Calculated properties

At the r2SCAN meta-GGA level, Ba₂BiAlO₆ (Fm3̄m) shows an occupation n_5p per Ba atom of 5.9, an occupied Ba 5p band center relative to the valence band maximum of -10.12 eV, an occupation n_6s per Bi atom of 0.9, an occupied Bi 6s band center relative to the valence band maximum of -9.17 eV, an occupation n_6p per Bi atom of 1.2 and an occupied Bi 6p band center relative to the valence band maximum of -4.40 eV.